We ran PET-OMat-S (machine-learned potential) on a neutral Cu vacancy (14-fold site) in MgCu (space group P4mm) (24-atom cell, Cu-rich) and found that its ΔE_f is 0.78 eV.
When HfZrSi2S2 (space group Imma, no. 74) is calculated with PBEsol, the mass per unit volume is 6.589 g/cm³, the mean distance to the closest neighbouring atom is 2.576 angstrom, the a-axis lattice constant is 4.949 angstrom, the lattice constant b is 4.949 angstrom, the unit-cell parameter c is 16.05 angstrom and the mean Zr–neighbor distance (9 nearest neighbors) is 2.719 angstrom.
We ran PBE0@PBE on the (11-20) surface plane of wurtzite AlAs (space group P63mc, no. 186) (8.0 Å thick film) and found that its valence band maximum below the vacuum level is 6.28 eV. In the lab, AlAs (F-43m) shows an ionisation energy of 6 eV.
We ran PET-OMat-S (machine-learned potential) on the (110) surface of OsRuB4 (space group Pmm2) (9.7 Å film) and found that its specific surface energy is 1.76 J/m^2.
When the (11-20) surface plane of CoPt (space group R-3m, no. 166) (5.3 Å thick film) is calculated with PBEsol, the magnetization M is 1.15 μB per atom.
When Nb4CN2 (space group I-4m2, no. 119) is calculated with r2SCAN+SOC, the N(E) within ~0.2 eV of E_F is 0.439 states/eV per atom.
When the (11-20) surface plane of CoSi2 (space group P-3m1, no. 164) (5.6 Å thick film) is calculated with PBE, the work function is 4.67 eV. When CoSi2 (Fm-3m) is measured, the work function is 4.4 eV.
When a neutral Ru-on-Nb antisite (Ru_Nb) in Nb2RuPt (space group P4/mmm, no. 123) (32 atoms per supercell) is calculated with PBEsol, the N(E) within ~0.4 eV of E_F is 0.771 states/eV per atom.
We ran PET-OMat-S (machine-learned potential) on ordered Al0.75Ga0.25Sb (space group P-43m, no. 215) and found that its S-wave velocity of the polycrystalline material is 2.571 km s⁻¹ and its Debye temperature from elastic wave velocities is 273.0 K.
We ran HSE06@PBE on the (11-20) surface plane of ordered Mg0.25Zn0.75O (space group P3m1, no. 156) (6.6 Å thick film) and found that its EA is 3.92 eV.
When P substituting for S (site 5 of 5) in Zn6S5Se (space group P3m1) (1 in 20) is calculated with PBEsol (remark: doubtful: the moment doesn't fit the electron count, so bands are partly filled on this k-mesh), the total spin moment per cell is 0.524 μ_B and the maximum spin magnetic moment on a single atom is 0.080 μ_B.
When the (11-20) surface of SnSi5 (space group P3m1) (8.0 Å film, hydrogen-capped) is calculated with PBE, the valence band maximum below the vacuum level is 4.71 eV.
We ran LDA on Al substituting for Si (next to 2 Ge, 3 Si and 5 W) in W3Ge2Si4 (space group C2/m) (1 in 12) and found that its N(E) within ~0.4 eV of E_F is 0.211 states/eV per atom.
We ran optB86b-vdW on Pb at the Ta position (Pb_Ta) in TaNbWP3 (space group P3m1, no. 156) (sublattice concentration 1/4) and found that its N(E) within ~0.4 eV of E_F is 0.444 states/eV per atom.
We ran PBEsol on an atomically thin sheet of Zr3PtSeS7 and found that its valence band maximum below the vacuum level is 6.18 eV.
When the (1 0 0) surface plane of ordered Zr0.5Hf0.5Se2 (space group I-4m2, no. 119) (10.5 Å thick film) is calculated with HSE06, the valence band maximum below the vacuum level is 6.24 eV.
We ran LDA on Cd2PbO4 (space group Fd-3m, no. 227) and found that its average volume per atom is 14.2 Å3/atom.
When an atomically thin sheet of ordered In0.5Al0.5Se is calculated with PBE (remark: doubtful), the EA is 4.38 eV.
We ran PBEsol on ordered Hf0.5Ti0.5O2 (space group P4/nbm, no. 125) and found that its average volume per atom is 10.2 Å3/atom.
When the (0 0 1) surface plane of orthorhombic PtSi (space group Pnma, no. 62) (5.9 Å thick film) is calculated with PBEsol, the work function is 4.78 eV. Experimentally, PtSi (Pnma) has a work function of 4.97 eV.
We ran MACE-MPA-0+D3(BJ) (machine-learned potential) on ZrSnGe4Si2O16 (space group Cm, no. 8) and found that its formation energy per atom is -2.27 eV atom⁻¹.
When an atomically thin sheet of CdNiCl4 (space group C2/m, no. 12) (2-layer-thick film) is calculated with HSEsol, the maximum spin magnetic moment on a single atom is 1.690 μ_B.
We ran PBE on HfSnC2 (space group P-4m2, no. 115) and found that its mass per unit volume is 8.131 g/cm³, its mean distance to the closest neighbouring atom is 2.192 angstrom, its mean Hf–neighbor distance (4 nearest neighbors) is 2.183 angstrom and its mean Sn–neighbor distance (4 nearest neighbors) is 2.218 angstrom.
We ran PBE on Sc2Sb2Se3Te3 (space group Pm, no. 6) and found that its average volume per atom is 31.2 Å3/atom.
When the (1 1 0) surface plane of TiHfCN (space group P4/mmm, no. 123) (6.7 Å thick film) is calculated with WC (remark: doubtful: it includes the strain energy of another functional's geometry), the specific surface energy is 1.76 J/m^2.
When Mg2HgZnTe4 (space group R3m, no. 160) is calculated with PBE, the conduction-band effective mass is 0.07 m0.
When the (1 1 0) surface plane of Li3Au (space group Fm-3m, no. 225) (13.2 Å thick film) is calculated with MACE-MPA-0 (machine-learned potential), the specific surface energy is 0.51 J/m^2.
When Hf at the Zr position (Hf_Zr) in ordered Zr0.25Ti0.75Si (space group Pm, no. 6) (sublattice concentration 1/4) is calculated with vdW-DF-cx (remark: doubtful: it includes the strain energy of another functional's geometry), the ΔE_sub is 0.21 eV.
We ran PBE+D3(BJ) on Al6Ga2Te3Se5 (space group Pm, no. 6) and found that its formation energy per atom is -0.48 eV atom⁻¹.
When SbGaSe2Te (space group R3m) is calculated with LDA, the average volume per atom is 25.1 Å3/atom.
When the (1 0 0) surface plane of ordered Ge0.5Si0.5O2 (space group Cmmm, no. 65) (6.1 Å thick film) is calculated with PBE+D3, the EA is 5.34 eV.
We ran MACE-MPA-0 (machine-learned potential) on the (0 0 1) surface plane of rock-salt LaSe (space group Fm-3m, no. 225) (9.2 Å thick film) and found that its specific surface energy is 0.45 J/m^2.